Al3As5Ga2 [I-4m2, No. 119], under biaxial strain of +1.6% in the (001) plane
functional: PBE
lattice parameter along the a axis: 4.128 Å
c-axis length: 28.20 Å
density ρ: 4.111 g/cm3
⟨d_NN⟩: 2.497 Å
min. Ga–1NN distance: 2.507 Å
first-shell Ga bond distance (max.): 2.507 Å

ZrTe2 [P-3m1], +1% biaxial strain in the (0001) plane
functional: PBE+D3(BJ)
density of states within about 0.2 eV of the Fermi energy: 0.322 states/eV per atom
⟨v_F⟩: 5.078 10⁵ m/s
elastic strain energy: 1.468 meV per atom
half-trace of the in-plane stress tensor (compression negative): 0.834 GPa